Simulation summary

Rh<sub>6</sub>ZnIn<sub>5</sub>(010) surface (No. 65) by the study of adsorption in HSE06+D4 (starting from r2SCAN's structures) => ΔE<sub>ads</sub> of H (HSE06-D4) -0.54 eV, E<sub>ads</sub> of CO (HSE06+D4) -2.17 eV, HSE06-D4 adsorption energy of H relative to that of CO 1.63 eV
Ca2Cu17 (R-3m), (10-11) surface by the study of adsorption in HSE06+D4 (starting from r2SCAN's structures) => ΔE<sub>ads</sub> of H (HSE06-D4) -0.30 eV
K2CuP (Cmcm), (110) surface, slab: large by the study of adsorption in HSE06+D4 (starting from r2SCAN's structures) (remark: at this coverage) => ΔE<sub>ads</sub> of H (HSE06-D4) -0.03 eV
Ti3Ge (P42/n), (110) surface by the study of adsorption in HSE06+D4 (starting from r2SCAN's structures) => ΔE<sub>ads</sub> of H (HSE06-D4) -1.16 eV, ΔE<sub>ads</sub> of N (HSE06-D4) -2.32 eV, E<sub>ads</sub>(H) − E<sub>ads</sub>(N) (HSE06+D4) 1.16 eV